compound & space group & case & functional & remark & result \\
\hline
MnO$_9$Sr$_3$Ta$_2$ & P$\bar{3}$m1 & - & r2SCAN+U & has imaginary modes & phonon ω$_{min}$ (imaginary modes negative) -159 cm^-1; high-frequency edge of the phonon DOS 879 cm^-1 \\
LiBaGe2 & Pnma & - & r2SCAN with spin–orbit coupling & The undoped crystal's own electrons and holes change the coefficient by 10 μV/K or more up to 10²¹ per cm³ at 300 K, up to 10²¹ at 600 K and up to 10²¹ at 900 K, and the second set's often at heavier doping and lower temperature too. Those values hang on the overlap, and on giving electrons and holes the same relaxation time. r2SCAN can close a real gap. HSE06 gives these bands no gap & intrinsic conductivity per unit relaxation time (σ/τ) at T = 300 K 170 ×10¹⁸ per Ω m s; intrinsic conductivity per unit relaxation time (σ/τ) at T = 600 K 170 ×10¹⁸ per Ω m s; intrinsic conductivity per unit relaxation time (σ/τ) at T = 900 K 170 ×10¹⁸ per Ω m s \\
SrHfTeO6 & P-31c & - & r2SCAN meta-GGA & - & highest LO frequency of the IR-active modes 714 cm^-1 \\
BaFeRhO6 & P312 & - & r2SCAN+U & - & high-frequency edge of the phonon DOS 660 cm^-1; average phonon frequency 353 cm^-1; Debye temp. (from avg. phonon frequency) 678 K; maximum phonon gap width Δω$_{max}$ 56 cm^-1; E$_{ZPE}$ 65.7 meV/atom; specific heat capacity at constant volume c$_V$ (T = 298 K) 0.437 J/(g K) \\
Cl$_6$Pb$_2$Pd & P2$_1$/c & - & r2SCAN and r2SCAN+rVV10 & - & static relative permittivity 22.1 \\
pseudobrookite-type O$_5$Sc$_2$Ti & - & p-type carriers & r2SCAN with spin–orbit coupling & - & S at carrier concentration 1e+18 cm⁻³ and T = 900 K 770 uV/K; S at carrier concentration 1e+19 cm⁻³ and T = 900 K 572 uV/K; S at carrier concentration 1e+20 cm⁻³ and T = 900 K 374 uV/K; S at carrier concentration 1e+21 cm⁻³ and T = 900 K 185 uV/K \\
ZnAl2O4 spinel & Fd-3m & - & r2SCAN meta-GGA & - & rms atomic displacement of zinc per Cartesian direction at 0 K 0.038 Å; rms atomic displacement of aluminum per Cartesian direction at 0 K 0.042 Å; rms atomic displacement of oxygen per Cartesian direction at 0 K 0.048 Å \\
As$_4$Cd$_2$SiSn & I$\bar{4}$2m & - & r2SCAN with spin–orbit coupling & The undoped crystal's own electrons and holes change the coefficient by 10 μV/K or more up to 10¹⁹ per cm³ at 300 K, up to 10²⁰ at 600 K and up to 10²⁰ at 900 K, and the second set's often at heavier doping and lower temperature too. Those values, of which some even have their sign reversed, hang on the gap, and on giving electrons and holes the same relaxation time. r2SCAN usually makes a gap too narrow & undoped thermopower at 300 K with ∇T along a -67 uV/K; undoped thermopower at 600 K with ∇T along a -51 uV/K; undoped thermopower at 900 K with ∇T along a -46 uV/K; intrinsic Seebeck coefficient along the c axis at 300 K -16 uV/K; intrinsic Seebeck coefficient along the c axis at 600 K -21 uV/K; intrinsic Seebeck coefficient along the c axis at 900 K -14 uV/K \\
delafossite AgRhO2 & R-3m & holes & HSE06 with spin–orbit coupling & - & S at carrier concentration 1e+18 cm⁻³ and T = 600 K 807 uV/K; S at carrier concentration 1e+19 cm⁻³ and T = 600 K 608 uV/K; S at carrier concentration 1e+20 cm⁻³ and T = 600 K 410 uV/K; S at carrier concentration 1e+21 cm⁻³ and T = 600 K 216 uV/K \\
CoNOZn & P4/nmm & - & r2SCAN and HSE06 & - & frequency of the strongest IR mode 446 cm^-1; intensity of the strongest IR band 1046 km/mol; sum of infrared (IR) band intensities 2987 km/mol; highest LO frequency of the IR-active modes 732 cm^-1 \\
CuGa$_5$S$_8$ & C2 & - & r2SCAN meta-GGA & - & NLO coefficient d$_{powder}$ 14.3 pm/V; maximum SHG coefficient d for parallel pump and harmonic polarizations 20.7 pm/V; Miller δ 0.104 pm/V \\
Be$_3$O$_4$Sr & P$\bar{6}$2c & p-type carriers & HSE06 with spin–orbit coupling & - & S at carrier concentration 1e+18 cm⁻³ and T = 600 K 760 uV/K; S at carrier concentration 1e+19 cm⁻³ and T = 600 K 562 uV/K; S at carrier concentration 1e+20 cm⁻³ and T = 600 K 366 uV/K; S at carrier concentration 1e+21 cm⁻³ and T = 600 K 187 uV/K \\
Sr2CdUO6 & P21/c & electrons & HSE06 with spin–orbit coupling & The electrons are so heavy that they may hop rather than move in bands, which the calculation assumes & S at carrier concentration 1e+18 cm⁻³ and T = 900 K -823 uV/K; S at carrier concentration 1e+19 cm⁻³ and T = 900 K -625 uV/K; S at carrier concentration 1e+20 cm⁻³ and T = 900 K -426 uV/K; S at carrier concentration 1e+21 cm⁻³ and T = 900 K -224 uV/K \\
Ag$_5$O$_4$PTe & P4/nmm & - & HSE06 with spin–orbit coupling & - & undoped thermopower at 900 K with ∇T along a 176 uV/K; intrinsic Seebeck coefficient along the c axis at 900 K -721 uV/K \\
AsHoS & Pnma & absolute temperature 600 K & r2SCAN meta-GGA & metallic, and in good metals electrons carry most of the heat; the lattice part leaves out scattering by electrons, so may be too high & lattice contribution to the thermal conductivity 4.1 W/mK; lattice thermal conductivity κ$_l$ in the absence of isotopic disorder 4.1 W/mK; polycrystalline lattice thermal conductivity (100 nm grain size) 3.4 W/mK; thermal diffusivity due to phonons 2.0 mm²/s; C$_V$ per unit volume 2.00 MJ/(m³ K); heat-capacity-weighted anharmonic linewidth (% of frequency) 1.7 \\
Li4FeN2 & P-1 & - & r2SCAN meta-GGA & - & vibrational free energy at 50 K 71 meV/atom; vibrational free energy at 100 K 70 meV/atom; vibrational free energy at 200 K 63 meV/atom; vibrational free energy at 298 K 49 meV/atom; vibrational free energy at 600 K -30 meV/atom; vibrational free energy at 1000 K -188 meV/atom \\